dissociative electron capture by gaseous TiF₄(OH₂) to form the TiF₄⁻ anion and neutral H₂O was studied in CCSD(T)//ωB97X-D3(BJ) (remark: not checked against measurements; some of this molecule's thresholds have a large triples correction), where its thermochemical threshold Eth(0 K) equals -1.14 eV.